Calculated properties

ordered Mg0.5Zn0.5Br2 (space group C2/m); GLLB-SC (remark: doubtful); hole mass (harmonic mean over directions): 1.167 m_e
ZrGe2SiO8 (space group Pm); GGA-PBEsol; hole mass (harmonic mean over directions): 1.554 m_e